Calculated properties

When Al3PtPd3Si (R3) is calculated with r2SCAN, with independent particles, the extinction coefficient κ of the film at a wavelength of 193 nm is 1.80, the refractive index n of the film at 193 nm is 1.97 and the thickness giving an optical density (OD) of 3 at a wavelength of 193 nm is 59 nm. We ran r2SCAN+rVV10 with the gap of HSE06, with independent particles on In2AlAs3 (Imm2) and found that its extinction coefficient κ of the film at a wavelength of 193 nm is 2.70 and its refractive index n of the film at 193 nm is 1.52. We ran r2SCAN+rVV10, with independent particles on BiSnAl (I4mm) and found that its extinction coefficient κ of the film at a wavelength of 193 nm is 2.19, its refractive index n of the film at 193 nm is 0.37 and its thickness giving an optical density (OD) of 3 at a wavelength of 193 nm is 54 nm. When IrZrPr (P4/nmm) is calculated with r2SCAN, with independent particles, the extinction coefficient κ of the film at a wavelength of 193 nm is 2.25, the refractive index n of the film at 193 nm is 1.05 and the thickness giving an optical density (OD) of 3 at a wavelength of 193 nm is 50 nm. We ran r2SCAN, with independent particles on Ga3Pt8La3 (C2/m) and found that its extinction coefficient κ of the film at a wavelength of 193 nm is 1.82, its refractive index n of the film at 193 nm is 1.56 and its thickness giving an optical density (OD) of 3 at a wavelength of 193 nm is 60 nm. When Mn3Na2O7 (P-1) is calculated with r2SCAN+U with the gap of HSE06, with independent particles, the extinction coefficient κ of the film at a wavelength of 193 nm is 1.41 and the refractive index n of the film at 193 nm is 1.89. We ran r2SCAN, with independent particles on InAuMg (P-62m) and found that its extinction coefficient κ of the film at a wavelength of 193 nm is 1.54 and its refractive index n of the film at 193 nm is 0.72. When BiSnZnSb (R3m) is calculated with r2SCAN+rVV10, with independent particles, the extinction coefficient κ of the film at a wavelength of 193 nm is 2.04 and the refractive index n of the film at 193 nm is 0.82. When CaCr3(P2O7)2 (P21/c) is calculated with r2SCAN+U with the gap of HSE06, with independent particles, the extinction coefficient κ of the film at a wavelength of 193 nm is 0.07 and the refractive index n of the film at 193 nm is 1.88. When RuTm6O12 (R-3) is calculated with r2SCAN, with independent particles, the extinction coefficient κ of the film at a wavelength of 193 nm is 0.49 and the refractive index n of the film at 193 nm is 2.15. We ran r2SCAN+rVV10 with the gap of HSE06, with independent particles on Cr2F5 (C2/c) and found that its extinction coefficient κ of the film at a wavelength of 193 nm is 0.06 and its refractive index n of the film at 193 nm is 1.61. When In2IrSr (Cmcm) is calculated with r2SCAN, with independent particles, the extinction coefficient κ of the film at a wavelength of 193 nm is 1.69 and the refractive index n of the film at 193 nm is 1.37. We ran r2SCAN with the gap of HSE06, with independent particles on Sc2CaO4 (Pnma) and found that its extinction coefficient κ of the film at a wavelength of 193 nm is 0.22 and its refractive index n of the film at 193 nm is 2.81. When pyrite IrO2 is calculated with r2SCAN, with independent particles, the extinction coefficient κ of the film at a wavelength of 193 nm is 1.86 and the refractive index n of the film at 193 nm is 2.51. We ran r2SCAN+rVV10, with independent particles on In3SbTe3 (I4132) and found that its extinction coefficient κ of the film at a wavelength of 193 nm is 1.75 and its refractive index n of the film at 193 nm is 1.38. When SnSmLi (P63mc) is calculated with r2SCAN, with independent particles, the extinction coefficient κ of the film at a wavelength of 193 nm is 2.12, the refractive index n of the film at 193 nm is 0.78 and the thickness giving an optical density (OD) of 3 at a wavelength of 193 nm is 54 nm. We ran r2SCAN, with independent particles on Y5Zr3N8 (R-3m) and found that its extinction coefficient κ of the film at a wavelength of 193 nm is 1.27, its refractive index n of the film at 193 nm is 2.62 and its thickness giving an optical density (OD) of 3 at a wavelength of 193 nm is 81 nm. We ran r2SCAN with the gap of HSE06, with independent particles on Er2Na2B2SeO10 (P21/c) and found that its extinction coefficient κ of the film at a wavelength of 193 nm is 0.16 and its refractive index n of the film at 193 nm is 1.84. When Al4Co5Ge (R-3m) is calculated with r2SCAN, with independent particles, the extinction coefficient κ of the film at a wavelength of 193 nm is 2.20, the refractive index n of the film at 193 nm is 2.75 and the thickness giving an optical density (OD) of 3 at a wavelength of 193 nm is 46 nm. When chalcopyrite AlCuTe2 is calculated with r2SCAN+rVV10 with the gap of HSE06, with independent particles, the extinction coefficient κ of the film at a wavelength of 193 nm is 2.65 and the refractive index n of the film at 193 nm is 2.18. When CdZr2 (I4/mmm) is calculated with r2SCAN, with independent particles, the extinction coefficient κ of the film at a wavelength of 193 nm is 2.08, the refractive index n of the film at 193 nm is 1.21 and the thickness giving an optical density (OD) of 3 at a wavelength of 193 nm is 54 nm. We ran r2SCAN, with independent particles on MnMoTa4 (P4/mmm) and found that its extinction coefficient κ of the film at a wavelength of 193 nm is 3.04 and its refractive index n of the film at 193 nm is 1.60. When Ni4MgO8 (R-3m) is calculated with r2SCAN+U with the gap of HSE06, with independent particles, the extinction coefficient κ of the film at a wavelength of 193 nm is 1.26 and the refractive index n of the film at 193 nm is 1.26. When Tl3Pr (Pm-3m) is calculated with r2SCAN, with independent particles, the extinction coefficient κ of the film at a wavelength of 193 nm is 1.88, the refractive index n of the film at 193 nm is 0.72 and the thickness giving an optical density (OD) of 3 at a wavelength of 193 nm is 62 nm. When Bi3Au8Sr (R3m) is calculated with r2SCAN+rVV10, with independent particles, the extinction coefficient κ of the film at a wavelength of 193 nm is 1.92, the refractive index n of the film at 193 nm is 1.24 and the thickness giving an optical density (OD) of 3 at a wavelength of 193 nm is 58 nm. When bct Sn (I4/mmm) is calculated with r2SCAN, with independent particles, the extinction coefficient κ of the film at a wavelength of 193 nm is 1.99 and the refractive index n of the film at 193 nm is 0.19. When SnCdAsP (I212121) is calculated with r2SCAN with the gap of HSE06, with independent particles, the extinction coefficient κ of the film at a wavelength of 193 nm is 2.41 and the refractive index n of the film at 193 nm is 1.48. We ran r2SCAN with the gap of HSE06, with independent particles on InSrBaSbO6 (F-43m) and found that its extinction coefficient κ of the film at a wavelength of 193 nm is 0.21 and its refractive index n of the film at 193 nm is 2.23. We ran r2SCAN, with independent particles on BiPd2 (I4/mmm) and found that its extinction coefficient κ of the film at a wavelength of 193 nm is 1.89, its refractive index n of the film at 193 nm is 1.32 and its thickness giving an optical density (OD) of 3 at a wavelength of 193 nm is 58 nm. We ran r2SCAN, with independent particles on Ga4ZnMn5 (P4/mmm) and found that its extinction coefficient κ of the film at a wavelength of 193 nm is 2.55 and its refractive index n of the film at 193 nm is 1.62. When Al2Zn3Ba (Cmcm) is calculated with r2SCAN, with independent particles, the extinction coefficient κ of the film at a wavelength of 193 nm is 1.88, the refractive index n of the film at 193 nm is 0.48 and the thickness giving an optical density (OD) of 3 at a wavelength of 193 nm is 63 nm. When Hg2Y5Te2 (Cmce) is calculated with r2SCAN+rVV10, with independent particles, the extinction coefficient κ of the film at a wavelength of 193 nm is 1.92 and the refractive index n of the film at 193 nm is 1.65.